First-principles data

r2SCAN gives InLa2Pd9 (Cmmm) an intraband plasma frequency of 3.56 eV, a Fermi velocity v_F (rms) of 4.55 ×10⁵ m/s, a bulk resistivity × electron mean free path of 19.0 ×10⁻¹⁶ Ω m², a ħω_p,min of 3.13 eV, a largest intraband plasma frequency of 3.96 eV and a product of bulk resistivity and mean free path (ρ_0λ) along the optimal axis of 15.5 ×10⁻¹⁶ Ω m².

r2SCAN predicts that MnNiPdPt (Pmmm) has an intraband plasma frequency of 5.76 eV, a Fermi velocity v_F (rms) of 5.54 ×10⁵ m/s, a bulk resistivity × electron mean free path of 9.56 ×10⁻¹⁶ Ω m², a ħω_p,min of 5.72 eV, a largest intraband plasma frequency of 5.79 eV and a product of bulk resistivity and mean free path (ρ_0λ) along the optimal axis of 9.19 ×10⁻¹⁶ Ω m².

r²SCAN+rVV10 gives C10H11NTe (P-1) an electron effective mass in a direction tilted 23 degrees from the c axis of 2.5 m0, a conduction-band effective mass at 24° from [1−11] of 4.8 m0 and a conduction-band effective mass at 24° from [11−1] of 6.1 m0.

r²SCAN+rVV10 gives O15P5Sb (P21/m) a VB1–VB2 splitting of 0.00 eV.

r²SCAN+rVV10 gives Na3S6Sr2U (C2/m) an atomic volume of 24 Å³/atom.

r2SCAN predicts that Fe2Ni3Pt2 (C2/m) has a density of states at the Fermi level of 0.89 per eV per atom.

r2SCAN predicts that AsP3Se2Y6 (C2/m) has a volume-normalised absorption cross-section of a small spherical particle in water over 400–700 nm of 8.7 μm²/μm³ and a volume-normalised absorption cross-section of a small spherical particle in water over 700–1350 nm of 18 μm²/μm³.

r2SCAN gives Sc3In2Ga (P4/mmm) a formation enthalpy of -0.6 eV/atom.

r²SCAN+rVV10 gives BrPa2Se4 (Ima2) a 6d-projected local density of states at the Fermi level per eV per protactinium atom of 0.062, a 5f-projected local density of states at the Fermi level per eV per protactinium atom of 0.76, a 4p-projected local density of states at the Fermi level per eV per selenium atom of 0.015 and a 4p-projected local density of states at the Fermi level per eV per bromine atom of 0.016.

r²SCAN+rVV10 shifted to the HSE06 gap predicts that C15H11BrO (P-1) has a n_∞ of 1.91, an ε_∞ of 3.67, a refractive index at 589 nm of 2.03, a long-wavelength refractive-index anisotropy of 0.611, an optical birefringence at 589 nm of 0.795 and an Abbe value of 8.8.

r2SCAN predicts that Ga3Ni4Sc2 (Cmce) has a maximum ρλ over the transport axes of 17.5 ×10⁻¹⁶ Ω m².

r²SCAN+rVV10 predicts that CrMn2Te6 (P-31m) has an intraband plasma frequency of 2.73 eV, a Fermi velocity v_F (rms) of 5.32 ×10⁵ m/s, a bulk resistivity × electron mean free path of 36.7 ×10⁻¹⁶ Ω m², a ħω_p,min of 2.17 eV, a largest intraband plasma frequency of 2.98 eV and a product of bulk resistivity and mean free path (ρ_0λ) along the optimal axis of 30.7 ×10⁻¹⁶ Ω m².

r²SCAN+rVV10 predicts that Rb3Se6U2Zr (C2/m) has a Zr–Se nearest-neighbor distance of 2.79 Å, a U–Se nearest-neighbor distance of 2.93 Å and a Rb–Se nearest-neighbor distance of 3.36 Å.

r²SCAN+rVV10 predicts that Eu4I3P2 (P-3m1) has a principal component of the electric field gradient at the phosphorus site of 0.30 ×10²¹ V/m² and an EFG asymmetry (P) of 0.00.

r²SCAN+U+rVV10 predicts that Cl6CoRbV (C2) has a Curie–Weiss temperature of -15 K.

r²SCAN+U gives BiNi2InO6 (R3) a conduction-band density-of-states effective mass of 0.26 m0, an effective density of states in the conduction band at 300 K of 3.3e+18 per cm³, an energy difference from the first conduction band to the next with the same spin of 3.57 eV, an energy separation to the opposite-spin conduction band minimum of 0.02 eV, an effective mass of holes of 5.0 m0 and a density-of-states mass m_d* for holes of 11 m0.

r2SCAN gives Ba2Zn4Ge3Si (P-4m2) a Ba 5p PDOS per atom integrated over occupied states of 6.0, an occupied Ba 5p band centre relative to E_F of -13.45 eV, a Zn 3d PDOS per atom integrated over occupied states of 10, an occupied Zn 3d band centre relative to E_F of -7.49 eV, a Ge 4s PDOS per atom integrated over occupied states of 1.7 and an occupied Ge 4s band centre relative to E_F of -8.34 eV.

r2SCAN gives SrSnO3 (P4/mbm) a conduction-band density-of-states effective mass of 0.29 m0, an effective density of states in the conduction band at 300 K of 3.9e+18 per cm³, a spacing of the two lowest CBs of 3.49 eV, an effective mass of holes of 1.7 m0, a density-of-states mass m_d* for holes of 3.2 m0 and a valence band effective density of states N_v at 300 K of 1.4e+20 per cm³.

r2SCAN predicts that Ba2O3Sr (P-3m1) has a shear elastic modulus of 42.5 GPa, a modulus of elasticity in tension of 108 GPa, a Poisson ratio (ν) of 0.28, a theoretical density of 5.72 g/cm³, a hydrostatic bulk modulus of 80.5 GPa and an elastic anisotropy (universal index) of 0.05.

HSE06 predicts that C3H12CuN2O9S (P-1) has a magnitude of the largest Cu magnetic moment within atomic spheres of 0.79 μ_B.

r²SCAN+U+rVV10 gives Cl6Mn2Sr (P-31m) a computed bandgap of 4.4 eV.

r2SCAN predicts that AuCNTi3 (P-3m1) has a Ti–N nearest-neighbor distance of 2.05 Å, a Ti–C nearest-neighbor distance of 2.07 Å and a Ti–Au nearest-neighbor distance of 2.83 Å.

r2SCAN gives ZnIn4Ga (I422) an elastic stiffness C11 of 55.7 GPa, an elastic stiffness C12 of 40.2 GPa, an elastic stiffness C13 of 46.2 GPa, an elastic stiffness C33 of 51.4 GPa, an elastic stiffness C44 of 8.2 GPa and an elastic stiffness C66 of 10.2 GPa.

r2SCAN predicts that antimony trioxide (P21/c) has a Sb 5s PDOS per atom integrated over occupied states of 1.5, an occupied Sb 5s band center relative to the valence band maximum of -6.29 eV, a Sb 5p PDOS per atom integrated over occupied states of 1.6, an occupied Sb 5p band center relative to the valence band maximum of -3.67 eV, an O 2p PDOS per atom integrated over occupied states of 5.0 and an occupied O 2p band center relative to the valence band maximum of -3.34 eV.

r²SCAN+rVV10 gives PtRh2Te6 (P-31m) a bulk elastic modulus of 60 GPa.

r2SCAN gives CaGa2Si2Sr (P63/mmc) a bulk elastic modulus of 57 GPa.

r²SCAN+rVV10 predicts that C7H6ClN5 (P21/c) has a principal component of the electric field gradient at the chlorine site of 35.8 ×10²¹ V/m², an EFG asymmetry (Cl) of 0.10, an absolute value of eQV_zz/h at the chlorine nucleus of 70.6 MHz and a highest Cl NQR frequency of 35.4 MHz.

r²SCAN+U predicts that CrF6NaZn (P-31c) has a conduction-band density-of-states effective mass of 23 m0, an effective density of states in the conduction band at 300 K of 2.7e+21 per cm³, an energy difference from the first conduction band to the next with the same spin of 0.00 eV, an energy separation to the opposite-spin conduction band minimum of 0.67 eV, an effective mass of holes of 28 m0 and a density-of-states mass m_d* for holes of 22 m0.

r²SCAN+U predicts that BaPuTi2O6 (P4/mmm) has a saturation magnetisation μ_0M_s of 0.56 T and a DOS spin polarization at E_F of 100 %.

r2SCAN gives the 193Ir Mössbauer spectrum of Mg3IrPt2 (Cmmm) an Ir Mössbauer isomer shift with respect to iridium metal of -0.44 mm/s.

r2SCAN gives BaGeIrSn (P4/nmm) a shear elastic modulus of 29.3 GPa, a modulus of elasticity in tension of 75.5 GPa, a Poisson ratio (ν) of 0.29, a theoretical density of 7.99 g/cm³, a hydrostatic bulk modulus of 58.3 GPa and an elastic anisotropy (universal index) of 1.3.

r2SCAN predicts that C2CoZr4 (Cmcm) has an elastic stiffness C44 of 89.6 GPa, an elastic stiffness C55 of 92.1 GPa and an elastic stiffness C66 of 117 GPa.